Simulation summary

When C6H5Cl3KNO5Ru (P-1) is calculated with r2SCAN+rVV10, the quadrupole coupling size (Ru) is 36.7 MHz, the highest NQR line (Ru) is 10.8 MHz, the field gradient Vzz (N) is -2.70 ×10²¹ V/m², the field gradient's asymmetry (N) is 0.16, the quadrupole coupling size (N) is 1.34 MHz and the highest NQR line (N) is 1.06 MHz.
When Ba2NiCuSb2 (P-6m2) is calculated with r2SCAN+rVV10, the quadrupole coupling size (Cu) is 41.5 MHz and the highest NQR line (Cu) is 20.7 MHz.
When CuAu6Al2 (Fmmm) is calculated with r2SCAN, the quadrupole coupling size (Al) is 1.50 MHz and the highest NQR line (Al) is 0.399 MHz.
When La2Ni3Si (P63/mmc) is calculated with r2SCAN, the quadrupole coupling size (Ni) is 7.84 MHz, the highest NQR line (Ni) is 4.27 MHz, the field gradient Vzz (Si) is 0.45 ×10²¹ V/m² and the field gradient's asymmetry (Si) is 0.00.
We ran r2SCAN+U on ScCrTaO6 (P42nm) and found that its quadrupole coupling size (Cr) is 31.2 MHz, its highest NQR line (Cr) is 15.7 MHz, its field gradient Vzz (Ta) is 15.2 ×10²¹ V/m², its field gradient's asymmetry (Ta) is 0.11, its quadrupole coupling size (Ta) is 1167 MHz and its highest NQR line (Ta) is 250 MHz.
When LaCuSnSe3 (Pnma) is calculated with r2SCAN, the quadrupole coupling size (Cu) is 8.04 MHz, the highest NQR line (Cu) is 4.03 MHz, the field gradient Vzz (Sn) is 6.90 ×10²¹ V/m² and the field gradient's asymmetry (Sn) is 0.80.
We ran r2SCAN+U on Sr2MnReO6 double perovskite and found that its quadrupole coupling size (Mn) is 14.6 MHz, its highest NQR line (Mn) is 4.35 MHz, its field gradient Vzz (Re) is 12.8 ×10²¹ V/m², its field gradient's asymmetry (Re) is 0.34, its quadrupole coupling size (Re) is 599 MHz and its highest NQR line (Re) is 176 MHz.
When Ti6NiS2 (P-62m) is calculated with r2SCAN, the quadrupole coupling size (S) is 2.26 MHz and the highest NQR line (S) is 1.13 MHz.
When CaScSb (I4/mmm) is calculated with r2SCAN+rVV10, the quadrupole coupling size (Sc) is 18.2 MHz, the highest NQR line (Sc) is 3.72 MHz, the field gradient Vzz (Sb) is -0.32 ×10²¹ V/m², the field gradient's asymmetry (Sb) is 0.00, the quadrupole coupling size (Sb) is 4.22 MHz and the highest NQR line (Sb) is 1.27 MHz.
When SrPtAs (P63/mmc) is calculated with r2SCAN, the quadrupole coupling size (As) is 73.0 MHz and the highest NQR line (As) is 36.5 MHz.
When ScCuAl (P-62m) is calculated with r2SCAN, the quadrupole coupling size (Al) is 3.49 MHz and the highest NQR line (Al) is 0.935 MHz.
When ZnNiF4 (Cmmm) is calculated with r2SCAN+U, the quadrupole coupling size (Ni) is 4.63 MHz and the highest NQR line (Ni) is 2.35 MHz.
When TiCrAg (P4/nmm) is calculated with r2SCAN, the quadrupole coupling size (Cr) is 1.95 MHz, the highest NQR line (Cr) is 0.976 MHz, the field gradient Vzz (Ag) is -1.17 ×10²¹ V/m² and the field gradient's asymmetry (Ag) is 0.00.
We ran r2SCAN on CrAu14In (Amm2) and found that its quadrupole coupling size (In) is 81.4 MHz and its highest NQR line (In) is 13.5 MHz.
When BaCu2Si (Cmcm) is calculated with r2SCAN, the quadrupole coupling size (Cu) is 20.1 MHz, the highest NQR line (Cu) is 10.2 MHz, the field gradient Vzz (Si) is 1.20 ×10²¹ V/m² and the field gradient's asymmetry (Si) is 0.01.
When Ti2PtCu (I4/mmm) is calculated with r2SCAN, the quadrupole coupling size (Cu) is 5.81 MHz and the highest NQR line (Cu) is 2.90 MHz.